Computed values

With DFT-r2SCAN, we obtain for Si on In's site at the In core of the perfect 60° dislocation in cubic InP in F-43m, no. 216 (Burgers vector 1/2⟨110⟩, line along ⟨110⟩, glide plane (111), core structure: glide set, with a 5/7 ring and a single period, one defect per 16.7 Å of line) a distance from Si to its nearest atom (at the core, charge +1) of 2.26 Å, a Löwdin charge of Si (at the core, charge +1) of 0.49 e, a distance of its best site from the core's centre (charge +1) of 4.7 Å and an excess Voronoi volume of its best site in the clean core (charge +1) of -5.2 %.